DFT results

crystal, symmetry, case, functional, remark, result
rhombohedral Mg2NiCu3, R-3m, "neutral Ni_Cu defect, 24 atoms per supercell", GGA-PBEsol, -, density of states N(E) averaged over approximately EF ± 0.4 eV 0.472 states/eV per atom
monoclinic Ca3Ir2Ge4, C2/m, "(010) face, 4.3 Å slab", GGA-PBEsol, -, work function φ 3.66 eV
cubic TiRuRhAl, F-43m, "(110) face, 6.4 Å slab", r2SCAN+rVV10, -, calculated bandgap 0.00 eV
SrCaScCuO6, F-43m, -, GGA-PBEsol, -, formation energy from the elements -2.13 eV atom⁻¹
rhombohedral Ga3Al2P4Sb, R3m, -, DFT-LDA, doubtful: it includes the strain energy of another functional's geometry, formation energy from the elements -0.40 eV atom⁻¹
U2TlSe6, Immm, "(100) surface, 7.8 Å film", GGA-PBEsol, -, surface energy per unit area 0.87 J m⁻²
Mo3ReS4Se4, Imm2, "neutral Re on the Se site (next to 3 Mo), 24-atom supercell", GFN1-xTB (tight binding), doubtful: it relaxed to a cell whose proportions differ from the given one's by over 8%, density of states N(E) averaged over approximately EF ± 0.4 eV 0.560 states/eV per atom
orthorhombic Cd5Hg2S6Se, Imm2, "neutral V_Cd defect (site 3 of 5), supercell size: 28 atoms, reference: pure elements", PET-OMat-S (machine-learned potential), -, energy of formation 3.86 eV
Mg2PbF6, P-31m, "neutral Mg interstitial, 27-atom cell, from the pure elements", SevenNet-l3i5 (machine-learned potential), -, energy of formation 1.39 eV
SnSCNF, Pnma, "neutral S vacancy, 40-atom cell", rVV10, -, "avg. 1NN radial relaxation around the defect (+ outward, − inward) -0.233 Å; largest atomic shift in the host crystal 0.605 Å"
monoclinic Sc2ZrS, C2/m, -, r2SCAN meta-GGA, -, mean atomic volume 21.5 A^3/atom
tetragonal Au4Ag, I4/mmm, "In_Ag defect, site fraction 1/5", vdW-DF-cx, -, density of states N(E) averaged over approximately EF ± 0.4 eV 0.265 states/eV per atom
3R-LaCuO2, -, "S_O defect, site fraction 1/16", HSE06 hybrid DFT, -, calculated maximum bandgap in the neighbourhood of the Fermi energy 3.650 eV; calculated energy gap between occupied and unoccupied states 3.650 eV
monoclinic germanium ditelluride, C2/c, "(001) face, 11.5 Å slab", AM05, -, conduction band minimum below the vacuum level 4.63 eV
trigonal Ru3Rh2Co7, P3m1, "Pt_Rh defect (site 2 of 2), 25% Pt substitution", r2SCAN meta-GGA, -, density of states N(E) averaged over approximately EF ± 0.4 eV 0.941 states/eV per atom; degree of spin polarisation around EF -29.43 %; largest local spin magnetic moment μ_spin 2.058 μB
SnHfNb2S8, P2/m, "neutral S vacancy (next to 1 Hf and 2 Nb), 24-atom cell", HSE06+D3(BJ), -, density of states N(E) averaged over approximately EF ± 0.4 eV 0.201 states/eV per atom
monoclinic VSnSSe3, Pm, -, r2SCAN+D3(BJ), -, magnetic moment per atom 0.17 μB/atom
cubic Ag3Te, Pm-3m, -, r2SCAN+SOC, -, density of states N(E) averaged over approximately EF ± 0.2 eV 0.205 states/eV per atom; average Fermi velocity 10.45 10⁵ m/s
trigonal Ru2Co3Ni, P3m1, -, PET-OMat-S (machine-learned potential), without LO-TO splitting, highest optical phonon frequency at Γ 282 1/cm
hexagonal Sc3RhAl3Si2, P-62m, "(10-10) face, 5.7 Å slab", HSE06 hybrid DFT, -, calculated bandgap 0.00 eV
B10N8AsP, C222, -, GGA-PBEsol, -, density of states N(E) averaged over approximately EF ± 0.4 eV 0.037 states/eV per atom; alloy formation enthalpy from the I-4m2 parent compounds B5N4P and B5N4As 1.295 meV/atom
tetragonal Li4Sr4BiSb3, I4mm, -, r2SCAN+rVV10, doubtful: it includes the strain energy of another functional's geometry, formation energy from the elements -1.09 eV atom⁻¹
tetragonal MgPd5Zn2, I4/mmm, "(100) face, 8.2 Å slab", GGA-PBEsol, -, work function φ 4.58 eV
hexagonal MoRu2Co, P-6m2, "(11-20) face, 4.0 Å slab", r2SCAN+rVV10, -, magnetic moment per atom 0.62 μB/atom